Calculated properties

We ran r2SCAN with HSE06's shift on a-As31Te69 (remark: a learned potential made the glass; this method failed a lab check: Tauc gap, between like materials) and found that its calculated Tauc band gap is 0.695 eV.

When a-Al0.75Sc0.25O1.5 is calculated with r2SCAN with HSE06's shift (remark: a learned potential made the glass), the calculated Tauc band gap is 5.88 eV and the refractive index n at λ = 633 nm is 1.797.

When a-Hf0.59Si0.23Y0.18OxNy (N/(N+O) = 0.24) is calculated with r2SCAN+rVV10 (remark: a learned potential made the glass), the density is 7.347 g/cm3, the modulus of elasticity is 133 GPa, the ⟨CN_cation⟩ is 5.65, the avg. bond length is 2.091 Å and the formation energy E_f is -3.07 eV per atom.

When a-Si0.33B0.31C0.25N0.11 (2.683 g/cm3) is calculated with r2SCAN+rVV10 (remark: a learned potential made the glass), the modulus of elasticity is 259 GPa, the avg. bond length is 1.841 Å, the formation energy E_f is -0.00260 eV per atom and the hydrostatic pressure is -1.7 GPa.

We ran r²SCAN on a-Al0.42Te0.58O1.79 (remark: a learned potential made the glass) and found that its εs is 12.5.

When a-B0.61Si0.39OxNy (N/(N+O) = 0.11) is calculated with r2SCAN+rVV10 (remark: a learned potential made the glass), the density is 2.067 g/cm3, the modulus of elasticity is 44.8 GPa, the ⟨CN_cation⟩ is 3.35, the avg. bond length is 1.497 Å and the formation energy E_f is -2.47 eV per atom.

When a-Zr0.69Sr0.18Ti0.13O1.82 is calculated with r2SCAN+rVV10 (remark: a learned potential made the glass), the density is 5.058 g/cm3, the modulus of elasticity is 115 GPa, the ⟨CN_cation⟩ is 6.37, the avg. bond length is 2.201 Å and the formation energy E_f is -3.58 eV per atom.

We ran r2SCAN with HSE06's shift on a-Hf0.36Zr0.35Al0.29O1.855 (remark: a learned potential made the glass) and found that its calculated Tauc band gap is 5.37 eV and its refractive index n at λ = 633 nm is 2.010.

When amorphous Hf71Si21Sc8 oxide is calculated with r2SCAN+rVV10 (remark: a learned potential made the glass), the density is 7.545 g/cm3, the modulus of elasticity is 133 GPa, the ⟨CN_cation⟩ is 5.77, the avg. bond length is 2.040 Å and the formation energy E_f is -3.56 eV per atom.

When amorphous Sr54Si40Al6 oxide is calculated with a learned potential, the density is 3.686 g/cm3, the number of atoms per unit volume is 64.98 atoms/nm³ and the ⟨CN_cation⟩ is 5.547.

When a-In0.7Mg0.2Sn0.1O1.45 is calculated with r2SCAN with HSE06's shift (remark: a learned potential made the glass), the refractive index n at λ = 633 nm is 2.055.

When amorphous Sb47Si11Ge6Te36 is calculated with r2SCAN with HSE06's shift (remark: a learned potential made the glass), the refractive index n at λ = 1550 nm is 5.054.

We ran r2SCAN+rVV10 on a-In0.38Zn0.37Si0.25O1.44 (remark: a learned potential made the glass) and found that its density is 5.243 g/cm3, its modulus of elasticity is 91.7 GPa, its ⟨CN_cation⟩ is 4.73, its avg. bond length is 1.992 Å and its formation energy E_f is -2.07 eV per atom.

When amorphous Sn49Zn39Zr12 oxide is calculated with r2SCAN+rVV10 (remark: a learned potential made the glass), the density is 6.191 g/cm3, the modulus of elasticity is 123 GPa, the ⟨CN_cation⟩ is 5.38, the avg. bond length is 2.054 Å and the formation energy E_f is -1.96 eV per atom.

When amorphous In60Ge28Sn12 oxide is calculated with r2SCAN with HSE06's shift (remark: a learned potential made the glass), the refractive index n at λ = 633 nm is 2.022.

We ran r2SCAN+rVV10 on amorphous Ta52Ti21Ge20Hf7 oxide (remark: a learned potential made the glass) and found that its density is 6.279 g/cm3, its modulus of elasticity is 88.1 GPa, its ⟨CN_cation⟩ is 5.34, its avg. bond length is 1.928 Å and its formation energy E_f is -2.87 eV per atom.

When a-Sr0.41Al0.32Si0.15La0.12O1.37 is calculated with r²SCAN (remark: a learned potential made the glass), the calculated band gap including tail states is 3.84 eV.

We ran r²SCAN on amorphous B17Co50Fe28Ta5 alloy (remark: a learned potential made the glass) and found that its density is 8.791 g/cm3, its mean coordination number ⟨r⟩ is 12.3, its avg. bond length is 2.474 Å and its formation energy E_f is 0.00745 eV per atom.

When a-Si0.27Ge0.12Te0.61O2 is calculated with r²SCAN (remark: a learned potential made the glass), the εs is 12.9.

We ran r2SCAN+rVV10 on a-Si0.57Ca0.43OxNy (N/(N+O) = 0.13) (remark: a learned potential made the glass) and found that its density is 2.826 g/cm3, its modulus of elasticity is 83.3 GPa, its ⟨CN_cation⟩ is 4.93, its avg. bond length is 2.054 Å and its formation energy E_f is -2.92 eV per atom.

We ran r²SCAN on amorphous La27Te73 oxide (remark: a learned potential made the glass) and found that its εs is 17.5.

We ran r2SCAN+rVV10 on a-As10Ge25Se65 (remark: a learned potential made the glass) and found that its density is 4.170 g/cm3, its modulus of elasticity is 14.0 GPa, its mean coordination number ⟨r⟩ is 2.59, its avg. bond length is 2.391 Å and its formation energy E_f is -0.164 eV per atom.

We ran r²SCAN on a-Si0.51Na0.28B0.21O1.475 (remark: a learned potential made the glass) and found that its εs is 5.20.

When amorphous Al$_2$O$_3$/TiO$_2$-doped HfO$_2$ (11.7 mol% Al$_2$O$_3$ and 8.9 mol% TiO$_2$) is calculated with r2SCAN with HSE06's shift (remark: a learned potential made the glass), the calculated Tauc band gap is 4.60 eV and the refractive index n at λ = 633 nm is 2.037.

When a-Hf0.4Zr0.4Ba0.2O1.8 is calculated with r2SCAN+rVV10 (remark: a learned potential made the glass), the density is 6.847 g/cm3, the modulus of elasticity is 103 GPa, the ⟨CN_cation⟩ is 6.50, the avg. bond length is 2.272 Å and the formation energy E_f is -3.63 eV per atom.

When a-Ge20Se39Sn6Te35 is calculated with r²SCAN (remark: a learned potential made the glass), the εs is 18.2.

When a-Al0.39Hf0.32Zr0.2La0.09O1.76 is calculated with r²SCAN (remark: a learned potential made the glass), the εs is 16.0.

When a-Ge15S47Te38 is calculated with r2SCAN with HSE06's shift (remark: a learned potential made the glass), the refractive index n at λ = 1550 nm is 2.932.

When amorphous Si50Ca26B13Y11 oxide is calculated with r2SCAN with HSE06's shift (remark: a learned potential made the glass), the calculated Tauc band gap is 6.51 eV and the refractive index n at λ = 633 nm is 1.632.

We ran r2SCAN with HSE06's shift on a-Hf0.5Si0.3Ta0.2O2.1 (remark: a learned potential made the glass) and found that its calculated Tauc band gap is 5.10 eV and its refractive index n at λ = 633 nm is 1.916.

We ran r2SCAN with HSE06's shift on a-Sn0.65In0.26Al0.09O1.825 (remark: a learned potential made the glass) and found that its refractive index n at λ = 633 nm is 2.066.

When amorphous Si71P17Al12 oxide is calculated with r²SCAN (remark: a learned potential made the glass), the εs is 4.13.